DFT results

When the etch step (*Ge)(*Si)(*SiF)SiF + HF(g) → (*Ge)(*SiF)SiF2 + *SiH (HF breaking the Si-Si back bond; Ge in place of one of the site's Si neighbours) on F/Si(100)-(2×1) with F-Si-Si-F dimers (1.18 nm² supercell) is calculated with HSE06-D3(BJ)//r2SCAN+rVV10 with a ωB97M-V cluster correction (remark: r2SCAN+rVV10 missed its lab check on barriers), the activation barrier (from the adsorbed state) is 1.71 eV, the transition-state energy (relative to the separated reactants) is 1.35 eV and the reverse barrier is 2.15 eV.

When the reaction CHO2* + H* → H2 + CO2* at a full inhibitor layer of HCOOH (bound by HCOOH + OH* → CHO2* + H2O; 4.5 per nm²) on a-Al$_2$O$_3$ (7.2 OH/nm²) (1.11 nm² surface unit cell) is calculated with ωB97M-V//r2SCAN+rVV10 (remark: r2SCAN+rVV10 missed its lab check on layers' densities and losses; one patch of a glass that a learned potential made; the initial surface has a lower form; the slab has a lower form), the activation barrier is 2.25 eV.

When the reaction Ge2H6(g) → GeH3* + GeH3* (dissociative adsorption; GeH3 goes to the Si atom and GeH3 to the Ge atom) at the two atoms of one dimer (bare Si and bare Ge) on H-terminated Si(001)-(2×1) except at the reaction site (surface cell area 2.36 nm²) is calculated with rev-vdW-DF2//r2SCAN+rVV10 (remark: r2SCAN+rVV10 missed its lab check on barriers; a lower path may exist), the activation barrier (from the adsorbed state) is 0.69 eV, the transition-state energy (relative to the separated reactants) is 0.18 eV and the overall barrier (largest rise from any state to a later one) is 0.69 eV.

We ran RPBE//r2SCAN+rVV10 on the reaction N-H* + SiMe3(NC4H8) → N-SiMe3* + pyrrolidine (first ligand exchange) on beta-Si$_3$N$_4$ (0001) surface, 6.0 NH$_2$/nm² + 6.0 NH/nm² (surface cell area 1.50 nm²) (remark: r2SCAN+rVV10 missed its lab check on barriers) and found that its activation barrier (from the adsorbed state) is 2.13 eV, its transition-state energy (relative to the separated reactants) is 2.49 eV, its reverse barrier (from the adsorbed products) is 2.05 eV and its overall barrier (largest rise from any state to a later one, desorption included) is 2.58 eV.

When the reaction CHO2* + H2 → HCOOH + H* at a full inhibitor layer of HCOOH (bound by HCOOH + OH* → CHO2* + H2O; 1.4 per nm²) on methylated amorphous SiO2 (a model of SiOCH), with 2.8 Si-CH3 and 1.4 OH per nm² (1.45 nm² cell) is calculated with rev-vdW-DF2//r2SCAN+rVV10 (remark: r2SCAN+rVV10 missed its lab check on layers' densities and losses; one patch of a glass that a learned potential made; the slab may have a lower form), the activation barrier (from the adsorbed state) is 1.78 eV, the transition-state energy (relative to the separated reactants) is 1.68 eV, the reaction energy (from the separated reactants to the adsorbed products) is 0.65 eV, the reaction energy (from the separated reactants to the separated products) is 0.90 eV and the desorption energy of the gaseous product is 0.25 eV.

When the reaction Hf(OtBu)4 → C16H35HfO4* + H* (by C-H scission; Hf(OtBu)4 = tetrakis(tert-butoxo)hafnium) on bare ruthenium(0001) (1.57 nm² surface unit cell) is calculated with optB88-vdW//r2SCAN+rVV10 (remark: r2SCAN+rVV10 missed its lab check on barriers), the activation barrier (from the adsorbed state) is 0.66 eV and the transition-state energy (relative to the separated reactants) is -1.72 eV.

We ran r2SCAN+rVV10 on the reaction O-H* + Ru(tmm)(CO)3 → O-Ru(CO)3(tmm·H)* (Ru(tmm)(CO)3 = tricarbonyl(trimethylenemethane)ruthenium) on amorphous MoO3 with 4.1 OH per nm² (a model of molybdenum's native oxide) (1.46 nm² cell) (remark: this method missed its lab check on barriers; one patch of a glass that a learned potential made) and found that its activation barrier (from the adsorbed state) is 0.82 eV and its transition-state energy (relative to the separated reactants) is 0.05 eV.

We ran r2SCAN+rVV10 on the etch step HBr(g) → Br (on 4 Cu) + H (on 2 Cu) (HBr breaking its H-Br bond) on adsorbate-free Cu(100) (surface unit cell of 1.01 nm²) (remark: not checked against measurements; no saddle was found) and found that its activation barrier (from the start of the path) is 0.00 eV.

We ran HSE06-D3(BJ)//r2SCAN+rVV10 on the reaction CH3* → CH2* + H* (decomposition of an adsorbed fragment; the group's H moves to a surface Si atom that is two bonds from its site) at two neighbouring top atoms (Si-CH3 and bare Si) on 4H-SiC(0001) that is otherwise covered with H (surface cell area 0.98 nm²) (remark: r2SCAN+rVV10 missed its lab check on barriers) and found that its activation barrier is 1.39 eV and its reverse barrier is 0.81 eV.

We ran HSE06-D3(BJ)//r2SCAN+rVV10 on the ligand transfer F* + BCl3 → Cl* + BFCl2, which hands Cl to a top Al atom (originally bonded to 5 F) on α-AlF$_3$(01$\bar{1}$2), 5c site (surface unit cell of 1.92 nm²) (remark: r2SCAN+rVV10 missed its lab check on barriers; a lower path may exist; the saddle may be that of another motion) and found that its activation barrier (from the adsorbed state) is 0.50 eV, its transition-state energy (relative to the separated reactants) is -0.48 eV and its reverse barrier (from the adsorbed products) is -0.01 eV.

We ran rev-vdW-DF2//r2SCAN+rVV10 on the reaction O-H* + MoF6 → O-MoF5* + HF on a-Si$_2$N$_2$O with mixed termination (1.7 NH$_2$ + 3.4 OH + 3.4 NH per nm²) (1.18 nm² surface unit cell) (remark: r2SCAN+rVV10 missed its lab check on barriers; includes a surface proton's move; its edge-sharing tetrahedra may be unusually reactive; one patch of a glass that a learned potential made; the slab has a lower form) and found that its activation barrier (from the adsorbed state) is 0.75 eV.

When the reaction C6H5* + H2 → C6H6 + H* at a full inhibitor layer of benzenethiol (bound by PhSH → C6H5* + S* + ½ H2; 2.0 per nm²) on bare molybdenum(110) (1.54 nm² surface unit cell) is calculated with RPBE//r2SCAN+rVV10 (remark: r2SCAN+rVV10 missed its lab check on layers' densities and losses; a lower path may exist; the saddle may be that of another motion), the activation barrier (from the adsorbed state) is 0.43 eV, the transition-state energy (relative to the separated reactants) is 0.48 eV and the largest barrier from a minimum on the path itself is 0.70 eV.